formula	symmetry	functional	result
KNaAs2O6	C2/c, no. 15	r2SCAN meta-GGA	number of 2p electrons per oxygen atom in filled states 5.0; VBM-referenced center of mass of the occupied O 2p partial DOS -2.14 eV
V3FeRu2	Cmmm	r2SCAN meta-GGA	calculated energy band gap 0.00 eV
C19H13ClN2O2	P-1, no. 2	r2SCAN+rVV10	electron effective mass m_e* at 7° to [1−10] 7.9 m_0; electron effective mass m_e* at 22° to [110] 10 m_0
BaSr2Cu3O6	P4/mmm	r2SCAN+U	spin polarization of the current 36 %
Mg4Cu2In3	C2/m	r2SCAN meta-GGA	number of 3d electrons per copper atom in filled states 9.8; E_F-referenced center of mass of the occupied Cu 3d partial DOS -3.53 eV; number of 5s electrons per indium atom in filled states 1.5; E_F-referenced center of mass of the occupied In 5s partial DOS -5.76 eV; number of 5p electrons per indium atom in filled states 3.0; E_F-referenced center of mass of the occupied In 5p partial DOS -2.94 eV
ScCo2AlC	Cmcm, no. 63	r2SCAN meta-GGA	Sc 3d contribution to N(E_F) in states per eV per Sc atom 0.53; Co 3d contribution to N(E_F) in states per eV per Co atom 0.78; Al 3p contribution to N(E_F) in states per eV per Al atom 0.23; C 2p contribution to N(E_F) in states per eV per C atom 0.27
ZrTe2 (zirconium(IV) telluride)	C2/m, no. 12	r2SCAN+rVV10	ε″ (interband, 3 eV) 17; ε″ (interband, 5 eV) 11
CaIr2O6	Pnma, no. 62	r2SCAN meta-GGA	elastic constant C44 69.6 GPa; elastic constant C55 110 GPa; elastic constant C66 56.0 GPa